First-principles data

r²SCAN+U gives WTl₂F₆ (#14) a nearest neighbours (W–F) of 1.95 Å and a nearest neighbours (Tl–F) of 2.74 Å.

DFT-r2SCAN gives FrLaC₂O₆ (#15) a nearest neighbours (C–O) of 1.27 Å, a nearest neighbours (La–O) of 2.47 Å and a nearest neighbours (Fr–O) of 3.08 Å.

r²SCAN+rVV10 gives C₁₆H₁₂N₂O₈Zn (#43) a nearest neighbours (H–C) of 1.08 Å, a nearest neighbours (C–O) of 1.23 Å, a nearest neighbours (N–C) of 1.35 Å, a nearest neighbours (C–C) of 1.38 Å and a nearest neighbours (Zn–O) of 1.95 Å.

DFT-r2SCAN predicts that Rh₂S₃ (#167) has a nearest neighbours (Rh–S) of 2.35 Å.

DFT-r2SCAN predicts that Zn₄PdNiLa₂ (#38) has a nearest neighbours (Ni–Zn) of 2.53 Å, a nearest neighbours (La–Ni) of 2.66 Å, a nearest neighbours (Pd–Zn) of 2.66 Å and a nearest neighbours (La–Pd) of 2.75 Å.

DFT-r2SCAN predicts that Cu₂BaGeS₄ (#23) has a nearest neighbours (Cu–S) of 2.18 Å, a nearest neighbours (Ge–S) of 2.24 Å and a nearest neighbours (Ba–S) of 3.28 Å.

DFT-r2SCAN predicts that Co₅Zr₄Hf (#123) has a nearest neighbours (Hf–Co) of 2.75 Å and a nearest neighbours (Zr–Co) of 2.77 Å.

DFT-r2SCAN gives Zn₂Rh₂La₃Si₄ (#71) a nearest neighbours (Si–Si) of 2.39 Å, a nearest neighbours (Zn–Si) of 2.41 Å, a nearest neighbours (Rh–Si) of 2.42 Å, a nearest neighbours (La–Si) of 3.20 Å and a nearest neighbours (La–Zn) of 3.23 Å.

DFT-r2SCAN gives In₄Y₅Ca (#123) a nearest neighbours (Y–In) of 3.23 Å and a nearest neighbours (Ca–Ca) of 3.71 Å.

r²SCAN+U+rVV10 gives V₃CrO₁₀ (#115) a nearest neighbours (V–O) of 1.59 Å and a nearest neighbours (Cr–O) of 1.67 Å.

DFT-r2SCAN predicts that Co₄Mg₉Y₁₁ (#65) has a nearest neighbours (Mg–Co) of 2.85 Å, a nearest neighbours (Y–Co) of 2.86 Å and a nearest neighbours (Y–Mg) of 3.18 Å.

DFT-r2SCAN gives PdK₂CsF₅ (#127) a nearest neighbours (Pd–F) of 1.96 Å, a nearest neighbours (K–F) of 2.62 Å and a nearest neighbours (Cs–F) of 3.11 Å.